{"compound": "Co1 N4 V3", "space_group": "P6₃/mmc", "method": "r²SCAN", "remark": "the magnetic order is undecided", "maximum local moment m_max [μB]": 1.88, "magnetization [T]": 0.34, "spin polarization ratio at the Fermi energy (absolute value) [%]": 45, "energy advantage of parallel spin alignment over the best alternative arrangement [meV per magnetic atom]": 2}
{"compound": "erbium dichloride", "space_group": "P6₃/mmc", "method": "vdW-DF-cx", "remark": "4f moments left out", "maximum local moment m_max [μB]": 0.31, "magnetization [T]": 0.00, "energy advantage of parallel spin alignment over the best alternative arrangement [meV per magnetic atom]": -2}
{"compound": "B2 Ca1 Mn1 O6", "space_group": "C2/c", "method": "r²SCAN", "maximum local moment m_max [μB]": 2.38, "magnetization [T]": 0.00, "energy advantage of parallel spin alignment over the best alternative arrangement [meV per magnetic atom]": -9}
{"compound": "LiCe2Os3", "space_group": "C2/m", "method": "r²SCAN", "remark": "the magnetic order is undecided", "maximum local moment m_max [μB]": 0.58, "magnetization [T]": 0.11, "spin polarization ratio at the Fermi energy (absolute value) [%]": 49}